DFT results

According to r2SCAN+rVV10, SiH<sub>4</sub>/fluorinated w-ZnO(10-10) (11.9 F nm⁻²) (adsorbed as the whole molecule, 0.75 per square nanometre) (remark: the surface is metastable, as it has a lower form) has a shortest bond from adsorbate H to surface Zn of 2.08 angstrom and a largest change in Si–H bond distance upon adsorption of 0.026 angstrom.
According to HSE06 (partly with r2SCAN force constants) + T-matrix and Boltzmann transport, N<sub>O</sub> in monoclinic HfO<sub>2</sub> (space group P2<sub>1</sub>/c) (O_3c site, defect charge -1, N<sub>def</sub> = 1×10²⁰ cm⁻³, scattering by carriers omitted, axis convention a < b < c) (remark: the same calculation in r2SCAN missed its lab check on dopants that give free carriers; the defect's scattering is probably a little low; the host's anharmonic force constants fit less well than usual) has a lattice contribution to the thermal conductivity parallel to a at 300 K of 13.0 W m-1 K-1, a lattice thermal conductivity along the b axis at 300 K of 13.9 W m-1 K-1 and a lattice thermal conductivity perpendicular to the ab plane at 300 K of 11.1 W m-1 K-1.
At the r2SCAN with a full core hole level, the mean spectrum of 8 random O atoms in amorphous indium zinc oxide with an atomic In:Zn ratio of 1:3 (quenched structure 2, no defects, broadening of 1 eV, energy axis shifted so the ZnO peak matches experiment) (remark: such values missed their lab check; a learned potential made the glass) shows an onset energy of the oxygen K-edge NEXAFS spectrum at the 0.25 Mb level of 531.71 eV, a center of gravity of the O K-edge absorption from 528 to 548 eV of 538.51 eV, an energy of the 1st of 2 peaks in the oxygen K-edge X-ray absorption spectrum of 534.5 eV and an O K-edge XAS peak position (peak 2 of 2) of 537.6 eV.
According to r2SCAN+rVV10, the etch step CH3F(g) → CH3 (on 1 Pt) + F (on 1 Pt) (CH3F breaking its C-F bond) on bare Pt(111) (1.07 nm² cell) (remark: not checked against measurements; its electronic state is in doubt) has an adsorption energy of the unreacted molecule (negative = exothermic) of -0.31 eV and a reaction energy relative to the separated reactants of -0.43 eV.